First-principles data

At the r2SCAN meta-GGA level, ordered Pt$_{3}$Si$_{0.5}$Ge$_{1.5}$ (C2/m, monoclinic) (remark: doubtful: it includes the strain energy of another functional's geometry) shows an excess enthalpy over a mechanical mixture of Cmcm Pt$_{3}$Ge$_{2}$ and Cmcm Pt$_{3}$Si$_{2}$ of 8.548 meV per atom.
At the RPBE level, Pt3SiGe (Cmcm) (remark: doubtful: it includes the strain energy of another functional's geometry) shows an excess enthalpy over a mechanical mixture of Cmcm Pt$_{3}$Ge$_{2}$ and Cmcm Pt$_{3}$Si$_{2}$ of -13.14 meV per atom.